| crystal | space group | system | functional | remark | result |
|---|---|---|---|---|---|
| α-cristobalite SiO2(101) with 2.4 OSiMe3 and 2.4 OH per nm² | - | recoil ejection of H from the surface, kick along the outward normal to the H atom, which has 1 H-C bond to the surface and is outermost, 1.63 nm² cell at 0 K | r²SCAN molecular dynamics | not checked against measurements; from the kinematics of one elastic head-on hit from behind, so not a sputtering threshold | minimum He ion energy to give the threshold recoil 7.60 eV; minimum Ne ion energy to give the threshold recoil 27.0 eV; minimum Ar ion energy to give the threshold recoil 50.9 eV; minimum Kr ion energy to give the threshold recoil 104 eV; minimum Xe ion energy to give the threshold recoil 162 eV; minimum electron energy to give the threshold recoil 2.24 keV |
| neutral H atom interacting with a neutral V atom in vacuum | - | zero of energy at infinitely separated atoms, lowest electronic state obtained | scalar-relativistic Hartree-Fock | not checked against measurements | interaction energy (1.2 Å apart) 1.356 eV; interaction energy (1.3 Å apart) 0.090 eV |
| a free-standing (010) film of 2 cation layers cut from polar orthorhombic (Pca21) HfO2 | - | polar axis c, in-plane lattice relaxed, with areas as cut, bare | r²SCAN+rVV10 | this method missed its lab check; the film left that phase as it relaxed, and what it became depends on the search | change from the bulk in the spacing between cation layers 1 and 2 (counted from the surface, mean of both faces) -10.1 % |
| nickel silicide (Ni2Si) | Pnma | 0.2 at.% Si-rich | r²SCAN + transition-state theory with r²SCAN vibrations | this method missed its lab check on diffusion in compounds; a lower path may exist | Arrhenius activation energy at 300 °C of the net-transport (not tracer) diffusivity of whole formula units (along c) 1.11 eV; log10 of the net-transport (not tracer) diffusivity of whole formula units in cm²/s at 100 °C (along c) -23.2; log10 of the net-transport (not tracer) diffusivity of whole formula units in cm²/s at 300 °C (along c) -17.3; log10 of the net-transport (not tracer) diffusivity of whole formula units in cm²/s at 400 °C (along c) -15.9; prefactor of the net-transport (not tracer) diffusivity of whole formula units (along c) 3e-08 cm²/s; activation volume of the net-transport (not tracer) diffusivity of whole formula units (along c) -0.79 atomic volumes |
| indium gallium oxide (amorphous, 1 In per 1 Ga) | - | O atom (bonded to 2 In and 1 Ga; 3.97 Å from the defect) at an O vacancy holding two H (charge +2; as one H on metal and a hydroxyl; the missing O was bonded to 2 In and 1 Ga; nearest metals Ga at 1.9 Å, In at 2.3 Å, In at 2.3 Å, Ga at 3.6 Å and In at 3.7 Å) | HSE06 on r²SCAN geometries | such values missed their lab check; a learned potential made the glass | quadrupole coupling C_Q of ¹⁷O 5.01 MHz |
| capture of a free electron by vapor-phase WF(NH2) with dissociation to WF⁻ + NH2 | - | - | PBE0-D3(BJ)//ωB97X-D3(BJ) | not checked against measurements; a ground state's spin is unsure | thermochemical threshold energy at 0 K 3.13 eV |
| RhCl(CO)2 + H2O2 → Rh(OOH)(CO)2 + HCl (gas-phase protonolysis) | - | - | PW6B95-D3(BJ)//ωB97X-D3(BJ) | the same calculation in ωB97M-V missed its lab check on transition metals' reaction enthalpies | reaction enthalpy at 298 K 16.7 kJ/mol |
| Al(C2H5)2Cp adsorbed on Al-terminated γ-TiAl(110) | - | - | rev-vdW-DF2 | this method missed its lab check; some starts fell apart, so it may be short-lived | formation energy (against Al(C2H5)2Cp(g)) -1.20 eV; formation energy (against Al(s), CH4(g) and H2(g)) 7.43 eV |
| a-SiO2 with OH:Si = 1:6 (Si36O75H6 cell) | - | reaction Si-O + HCl → Si-Cl + H-O of one molecule with one Si-O bond, lowest value found among bonds of this type | rev-vdW-DF2 on r²SCAN+rVV10 geometries | barely checked against measurements; the glass is a bond-switching model; probably about 0.2 eV too low, to judge by coupled cluster on molecules; a higher saddle may lie on the way | transition-state energy (relative to the free gas and the empty glass) 0.59 eV |
| gaseous Pt(OH)2 | - | name: dihydroxoplatinum | ωB97M-V without VV10//ωB97X-D3(BJ) | not checked against measurements; a ground state's spin is unsure | mean static electronic polarizability 7.14 Å³ |
| otherwise clean Si(001)-2×1 | - | reaction PH* → P* + H* (decomposition of an adsorbed fragment; the group's H moves to a surface Si atom that is bonded to its site) bridging neighbouring atoms of two dimers in one row (Si and Si), 2.36 nm² cell | rev-vdW-DF2//r²SCAN+rVV10 | not checked against measurements; a state with two lone dangling bonds may have a lower, spin-polarized form; other bonds change too; the path was followed in a higher electronic state; the surface rearranged as it relaxed | reaction energy -0.78 eV |
| Σ29 (423)[11-2] symmetric tilt grain boundary in CsCl-type IrAl | - | - | r2SCAN | not checked against measurements | grain boundary energy 1.569 J/m²; excess volume per area 0.46 Å |
| neutral Sb atom interacting with a neutral Ba atom in vacuum | - | best candidate found for the electronic ground state | scalar-relativistic r²SCAN | - | highest occupied orbital energy (1.4 Å apart) -2.36 eV; highest occupied orbital energy (1.5 Å apart) -2.13 eV; highest occupied orbital energy (1.6 Å apart) -2.83 eV; highest occupied orbital energy (1.8 Å apart) -2.81 eV; highest occupied orbital energy (2 Å apart) -2.74 eV; highest occupied orbital energy (2.2 Å apart) -3.23 eV |
| Ti_Co in FM Co(0001) (site depth 1.9 Å) | - | - | BEEF-vdW on rescaled rev-vdW-DF2 geometries | the same calculation in rev-vdW-DF2 missed its lab check on pure metals | substitution energy (Ti taken from solid Ti, Co returned to ferromagnetic solid Co) -0.58 eV; segregation energy (from the like site 4.0 Å deep, negative if this site is favored) -0.07 eV |
| Ti(NMe2)4 adsorbed on a free sheet of graphene | - | molecularly adsorbed at 0.77 per nm² | r²SCAN+rVV10 | - | shortest nonbonded distance from adsorbate H to surface C 2.77 Å; largest change in Ti-N bond length on adsorption 0.018 Å |
| a-InGaZnO (In:Ga:Zn = 2:2:1) | - | In atom (with a share of the trapped electrons; neighbours O at 2.18, 2.19, 2.22, 2.23 and 2.37 Å; nearest metal In at 2.79 Å; 2.87 Å from the defect) at interstitial H (charge -1; as a hydroxyl; nearest metals Zn at 2.4 Å, Zn at 2.5 Å, In at 2.8 Å, In at 2.9 Å and In at 2.9 Å) | LAK on r²SCAN geometries | such values missed their lab check, which had only other elements; a learned potential made the glass; metals trap two of the electrons, and in HSE06 such forms are almost never as stable as charge +1; includes a lasting rearrangement of the glass | quadrupole coupling C_Q of ¹¹⁵In -190 MHz; field-gradient asymmetry η 0.56 |
| CCCO adsorbate on Rh(211) | - | - | optB88-vdW//rev-vdW-DF2 | the same calculation in rev-vdW-DF2 missed its lab check | formation energy (against CH4(g), H2O(g) and H2(g)) 3.84 eV |
| bare Mo(110) vs. amorphous Si3N4 (4.3 nm⁻² NH2, 4.3 nm⁻² NH) | - | initial uptake of Mo(CO)6 after the inhibitor benzenethiol (100 Pa; a full layer wherever it stays), precursor gas at 10 Pa | transition-state theory on optB88-vdW//r²SCAN+rVV10 (no better than guessing on published processes) | r2SCAN+rVV10 missed its lab check on sticking probabilities; first steps on ideal surfaces, not a film's selectivity; one patch of a glass that a learned potential made; the slab has a lower form; this approach missed its lab check on selectivity; uptake on Mo(110) may be too high | log10 of the uptake rate on Mo(110) over that on Si3N4 (150 °C) 2.7; log10 of the uptake rate on Mo(110) over that on Si3N4 (250 °C) 1.6; log10 of the uptake rate on Mo(110) over that on Si3N4 (350 °C) 14.1 |
| clean NiAl(110) surface | - | S atom (bonded to H and C, and to Ni of the surface) of intact adsorbed BuSH, surface coverage 1.08 nm⁻² | r²SCAN+rVV10 | - | bond length S-H 1.35 Å; bond length S-C 1.84 Å; bond length S-Ni (to the surface) 2.24 Å; height above the adsorbate-free surface's top heavy atom 2.3 Å |
| gaseous TiBr2 | - | - | ωB97M-V//PBE0-D3(BJ) | - | ground-state spin multiplicity 3 |
| threefold-coordinated Ga with a dangling bond, bonded to two As and one O, near the interface of Al2O3 on the Ga-terminated GaAs(001) surface | - | 0.5 Å into the GaAs from interface 2, the lower cation-terminated (001) face of GaAs against Al2O3, total charge +1, reaction: Ga-H + H in a bond of the channel → bare Ga + H2 | r²SCAN + transition-state theory with a kT/h prefactor | one path at one site in one model; the bonds that change differ from those named; not checked against measurements | log10 of the zero-point-corrected reverse rate per second (at 125 °C) -0.2; log10 of the zero-point-corrected reverse rate per second (at 400 °C) 5.4 |
| a-InGaZnO (In:Ga:Zn = 4:2:3) | - | O atom (bonded to 1 In, 1 Ga and 2 Zn at 1.82 to 2.26 Å), defect-free, melt-quenched sample 6 | LAK on r²SCAN geometries | such values missed their lab check; a learned potential made the glass | quadrupole coupling C_Q of ¹⁷O 1.70 MHz |
| isolated Pt adatom on Ni(110) | - | - | r²SCAN+rVV10 | this method missed its lab check on barriers | hopping diffusion barrier in the easiest direction 0.622 eV; hopping diffusion barrier in the second easiest direction 1.802 eV; barrier for exchange with a surface atom 0.483 eV |
| alpha-Al2O3 | - | C_Al center, defect charge +1, C in a relaxed off-site position, scattering by free carriers excluded, 1e20 defects per cm³, mean over crystal directions | r²SCAN + T-matrix and Boltzmann transport | this method missed its lab check on dopants that give free carriers | lattice thermal conductivity at 300 K (with only the defect's mass change) 38.6 W/(m K) |